Calculated properties

With MACE-MPA-0 (machine-learned potential), we obtain for Ni2Ta4S7O5 in Amm2 a G$_{VRH}$ of 18.29 GPa, an isotropic Young's modulus in the Voigt–Reuss–Hill (VRH) scheme of 48.20 GPa, a highest Γ-point phonon frequency of the simulation cell of 836.5 cm^-1, a ν$_{VRH}$ of 0.317, a longitudinal wave speed c$_{L}$ in a polycrystal of 3.603 km s⁻¹ and an isotropic aggregate V$_{S}$ of 1.864 km s⁻¹. With SevenNet-0 (machine-learned potential), we obtain for SrLa2S2H4 in I4/mmm a G$_{VRH}$ of 33.58 GPa, an isotropic Young's modulus in the Voigt–Reuss–Hill (VRH) scheme of 85.86 GPa, an elastic tensor component C$_{11}$ of 116.2 GPa, an elastic tensor component C$_{12}$ of 42.16 GPa, an elastic tensor component C$_{13}$ of 44.78 GPa and an elastic tensor component C$_{33}$ of 89.45 GPa.